First-principles data

## TiGaO3 (R3c, rhombohedral)
LDA results
total magnetic moment per atom: 0.19 μ_B/atom

## (010) monoclinic copper germanium sulfide surface, 11.1-Å-thick slab
r2SCAN results
ionization energy: 5.20 eV

## AgAl (P3m1, trigonal), Pb dopant on an Ag site (site 1 of 4), 1/16 substitution
MACE-MPA-0 (machine-learned potential) results
energy of substitution: 0.30 eV

## (11-20) CdHgSSe surface (R3m, rhombohedral), 4.2-Å-thick slab
PBE results
ionization energy: 5.54 eV

## (001) MoAl12 surface (Im-3, cubic), 7.5-Å-thick slab
CHGNet 0.3.0 (machine-learned potential) results
specific surface energy: 0.60 J m⁻²

## BiGaTa2Se8 (P2, monoclinic)
PBE+D3(BJ) results
E_f: -0.52 eV atom⁻¹

## rock-salt ZrN (Fm-3m), O substituting for N, 1 in 27
PBEsol results
D(E) averaged from about 0.4 eV below to about 0.4 eV above EF: 0.315 states/eV per atom

## GeSi2C2Sn (Cm, monoclinic)
PBEsol results
D(E) averaged from about 0.4 eV below to about 0.4 eV above EF: 0.115 states/eV per atom

## HfTiCl8 (P2), S substituting for Cl (site 4 of 4), 1 in 24
SevenNet-l3i5+D3(BJ) (machine-learned potential) results
energy of substitution: 1.76 eV

## TaNb5O15 (P1, triclinic)
LAK results
remark: doubtful: it includes the strain energy of another functional's geometry
energy relative to the composition-weighted average of Ta2O5 and Nb2O5 in their Cm forms: -2.826 meV per atom

## (001) B1 scandium nitride surface, 13.4-Å-thick slab
PW91 results
remark: doubtful
E_vac − EF: 3.28 eV

## (110) TiSnS4 surface (Imma, orthorhombic), 10.0-Å-thick slab
PBEsol results
average nearest-neighbour interatomic distance: 2.375 Å
slab thickness between the outermost nuclei: 8.294 Å
shortest interatomic distance: 2.274 Å

## diamond-cubic Ge (Fd-3m), (001) surface, 14.4 Å film, hydrogen-capped
PBE results
slab thickness between the outermost non-H nuclei: 12.85 Å
smallest separation between two non-hydrogen atoms: 2.473 Å

## indium oxide (C2/m, monoclinic)
PBE results
cell length a: 12.32 Å
b: 3.364 Å
lattice constant c: 6.922 Å
D_calc: 6.693 g cm⁻³
average nearest-neighbour interatomic distance: 2.111 Å
lattice parameter β (conventional cell): 106.2 deg
lab value: In2O3 (cubic, Ia-3): density = 7.18 g/cm³ (298 K)

## (010) Pd4Ni2Si3 surface (Amm2, orthorhombic), 21.2-Å-thick slab
r2SCAN results
specific surface energy: 1.98 J m⁻²

## tetradymite-type Bi2Se2Te, sheet, 1L
r²SCAN+D4 results
electron affinity χ: 4.63 eV

## Mo2Ag2Cu (I4mm, tetragonal), neutral Ag antisite on the Cu site, simulation box of 25 atoms
PBE results
mean radial displacement of the defect's first coordination shell (positive outward): 0.057 Å
maximum host-atom displacement: 0.070 Å

## (010) YTlBr4 surface (Cmmm, orthorhombic), 10.5-Å-thick slab
PBE results
electron affinity χ: 3.50 eV

## WSSe (R3m, rhombohedral), sheet, 1L
LDA results
remark: doubtful
ionization energy: 6.03 eV

## SrMg3 (P6_3/mmc, hexagonal)
PBE results
remark: doubtful
D(E) averaged from about 0.4 eV below to about 0.4 eV above EF: 0.676 states/eV per atom

## La5YO9 (Cm, monoclinic), neutral Li interstitial, simulation box of 30 atoms
vdW-DF-cx results
remark: doubtful: the run may have ended in a false, metastable or unconverged electronic or spin state
net spin magnetisation per cell: 0.000 Bohr magnetons
maximum local spin moment: 0.000 Bohr magnetons

## (100) Mg3ZnO4 surface (I4/mmm, tetragonal), 4.3-Å-thick slab
LDA results
ionization energy: 5.18 eV

## (10-10) Pb6S5Se surface (P-3m1, trigonal), 7.3-Å-thick slab
PBEsol results
electron affinity χ: 4.22 eV

## (110) zinc-blende indium phosphide surface, 16.7-Å-thick slab
PBEsol results
average nearest-neighbour interatomic distance: 2.528 Å
slab thickness between the outermost nuclei: 15.02 Å
shortest interatomic distance: 2.508 Å